MS1 gives the (100) surface of InGaTe3 in C2 (12.8 Å slab) an ionization potential of 4.79 eV.
r2SCAN meta-GGA predicts that the (11-20) surface of CdZn3Se2Te2 in P3m1 (10.5 Å slab) has an ionization potential of 5.53 eV.